DFT results

rhombohedral NiLaO₃
functional: PBEsol+DMFT
maximum long-time d-shell magnetic moment in the paramagnetic phase: 0.568 μ_B
largest instantaneous d-shell magnetic moment: 1.355 μ_B
quasiparticle mass renormalisation: 2.699

gadolinium nickel borocarbide (No. 139)
functional: PBEsol+DMFT
maximum long-time d-shell magnetic moment in the paramagnetic phase: 0.059 μ_B
largest instantaneous d-shell magnetic moment: 1.040 μ_B
quasiparticle mass renormalisation: 1.163

Co8N (Fm-3m), +1.5% shear strain between [001] and [110]
functional: PBEsol+DMFT
maximum long-time d-shell magnetic moment in the paramagnetic phase: 1.289 μ_B
largest instantaneous d-shell magnetic moment: 1.780 μ_B
quasiparticle mass renormalisation: 2.555

Cu3Ni (P63/mmc), on the lattice of Cu3Al
functional: PBEsol+DMFT
maximum long-time d-shell magnetic moment in the paramagnetic phase: 0.237 μ_B
largest instantaneous d-shell magnetic moment: 0.985 μ_B
quasiparticle mass renormalisation: 1.509

A15 V₃As
functional: PBEsol+DMFT
maximum long-time d-shell magnetic moment in the paramagnetic phase: 0.086 μ_B
largest instantaneous d-shell magnetic moment: 1.856 μ_B
quasiparticle mass renormalisation: 1.256

CoNi3Al2 (P2/m)
functional: PBEsol+DMFT
maximum long-time d-shell magnetic moment in the paramagnetic phase: 0.868 μ_B
largest instantaneous d-shell magnetic moment: 1.592 μ_B
quasiparticle mass renormalisation: 2.027

3R-molybdenum diselenide (No. 160), uniaxially strained by +1.5% along [11-20], zero transverse strain
functional: PBEsol+DMFT
maximum long-time d-shell magnetic moment in the paramagnetic phase: 0.000 μ_B
largest instantaneous d-shell magnetic moment: 1.759 μ_B

RuFeBaO₆ (No. 149)
functional: PBEsol+DMFT
maximum long-time d-shell magnetic moment in the paramagnetic phase: 2.886 μ_B
largest instantaneous d-shell magnetic moment: 3.135 μ_B

molybdenum diphosphide (No. 187)
functional: PBEsol+DMFT
maximum long-time d-shell magnetic moment in the paramagnetic phase: 0.000 μ_B
largest instantaneous d-shell magnetic moment: 1.723 μ_B

GaRhSr (No. 129)
functional: PBEsol+DMFT
maximum long-time d-shell magnetic moment in the paramagnetic phase: 0.029 μ_B
largest instantaneous d-shell magnetic moment: 1.114 μ_B
quasiparticle mass renormalisation: 1.030

full-Heusler AlCo₂Cr, (001) biaxial strain, ε = +2%
functional: PBEsol+DMFT
maximum long-time d-shell magnetic moment in the paramagnetic phase: 2.321 μ_B
largest instantaneous d-shell magnetic moment: 2.897 μ_B

CrNb₃C₄ (No. 221), (001) biaxial strain, ε = +2%
functional: PBEsol+DMFT
maximum long-time d-shell magnetic moment in the paramagnetic phase: 1.898 μ_B
largest instantaneous d-shell magnetic moment: 2.579 μ_B

Cr2InB (P63/mmc)
functional: PBEsol+DMFT
maximum long-time d-shell magnetic moment in the paramagnetic phase: 0.664 μ_B
largest instantaneous d-shell magnetic moment: 2.113 μ_B
quasiparticle mass renormalisation: 1.622

Cd₃Ir₂Fe (No. 123), cell parameters taken from FeIr₂Al₃
functional: PBEsol+DMFT
maximum long-time d-shell magnetic moment in the paramagnetic phase: 1.772 μ_B
largest instantaneous d-shell magnetic moment: 2.188 μ_B
quasiparticle mass renormalisation: 3.158

PdCaO₃ (No. 186)
functional: PBEsol+DMFT
maximum long-time d-shell magnetic moment in the paramagnetic phase: 0.027 μ_B
largest instantaneous d-shell magnetic moment: 1.105 μ_B

CuAl2-type NiZr₂, +0.75% uniaxial strain parallel to [110]
functional: PBEsol+DMFT
maximum long-time d-shell magnetic moment in the paramagnetic phase: 0.034 μ_B
largest instantaneous d-shell magnetic moment: 1.038 μ_B
quasiparticle mass renormalisation: 1.051

RhLaH₆ (No. 166)
functional: PBEsol+DMFT
maximum long-time d-shell magnetic moment in the paramagnetic phase: 0.048 μ_B
largest instantaneous d-shell magnetic moment: 1.121 μ_B

Ga₄VTa₃ (No. 8)
functional: PBEsol+DMFT
maximum long-time d-shell magnetic moment in the paramagnetic phase: 0.274 μ_B
largest instantaneous d-shell magnetic moment: 1.888 μ_B
quasiparticle mass renormalisation: 1.151

TiCsO₆Cl (No. 149)
functional: PBEsol+DMFT
maximum long-time d-shell magnetic moment in the paramagnetic phase: 0.032 μ_B
largest instantaneous d-shell magnetic moment: 1.152 μ_B

NbBa₂O₄ (No. 139)
functional: PBEsol+DMFT
maximum long-time d-shell magnetic moment in the paramagnetic phase: 0.376 μ_B
largest instantaneous d-shell magnetic moment: 1.485 μ_B
quasiparticle mass renormalisation: 1.391

Ti2RhPt (P4/mmm)
functional: PBEsol+DMFT
maximum long-time d-shell magnetic moment in the paramagnetic phase: 0.251 μ_B
largest instantaneous d-shell magnetic moment: 1.607 μ_B
quasiparticle mass renormalisation: 1.246

MoTi₄ (No. 87)
functional: PBEsol+DMFT
maximum long-time d-shell magnetic moment in the paramagnetic phase: 0.205 μ_B
largest instantaneous d-shell magnetic moment: 1.720 μ_B
quasiparticle mass renormalisation: 1.198

infinite-layer CuSrO₂ (No. 123)
functional: PBEsol+DMFT
maximum long-time d-shell magnetic moment in the paramagnetic phase: 0.147 μ_B
largest instantaneous d-shell magnetic moment: 0.747 μ_B
quasiparticle mass renormalisation: 1.558

rhodium vanadate (No. 109)
functional: PBEsol+DMFT
maximum long-time d-shell magnetic moment in the paramagnetic phase: 0.027 μ_B
largest instantaneous d-shell magnetic moment: 1.413 μ_B

rock-salt nickel oxide
functional: PBEsol+DMFT
remark: not the ground state
maximum long-time d-shell magnetic moment in the paramagnetic phase: 1.886 μ_B
largest instantaneous d-shell magnetic moment: 1.915 μ_B

half-Heusler PdTiGe
functional: PBEsol+DMFT
maximum long-time d-shell magnetic moment in the paramagnetic phase: 0.000 μ_B
largest instantaneous d-shell magnetic moment: 1.604 μ_B

MoPt (Pmma), +2.4% shear strain between [010] and [001]
functional: PBEsol+DMFT
maximum long-time d-shell magnetic moment in the paramagnetic phase: 0.095 μ_B
largest instantaneous d-shell magnetic moment: 1.757 μ_B
quasiparticle mass renormalisation: 1.085

MoNbN (No. 129)
functional: PBEsol+DMFT
maximum long-time d-shell magnetic moment in the paramagnetic phase: 0.069 μ_B
largest instantaneous d-shell magnetic moment: 1.725 μ_B
quasiparticle mass renormalisation: 1.097

AgPd₂V (No. 139), cell parameters taken from VPd₂Cu
functional: PBEsol+DMFT
maximum long-time d-shell magnetic moment in the paramagnetic phase: 1.496 μ_B
largest instantaneous d-shell magnetic moment: 2.373 μ_B
quasiparticle mass renormalisation: 2.453

RuLaP (No. 194)
functional: PBEsol+DMFT
maximum long-time d-shell magnetic moment in the paramagnetic phase: 0.138 μ_B
largest instantaneous d-shell magnetic moment: 1.495 μ_B
quasiparticle mass renormalisation: 1.119

SnRh (No. 194)
functional: PBEsol+DMFT
maximum long-time d-shell magnetic moment in the paramagnetic phase: 0.000 μ_B
largest instantaneous d-shell magnetic moment: 1.128 μ_B
quasiparticle mass renormalisation: 1.064

NiZn₅O₆ (No. 12), shear strain of +4.5% between the [100] and [010] directions
functional: PBEsol+DMFT
maximum long-time d-shell magnetic moment in the paramagnetic phase: 1.886 μ_B
largest instantaneous d-shell magnetic moment: 1.915 μ_B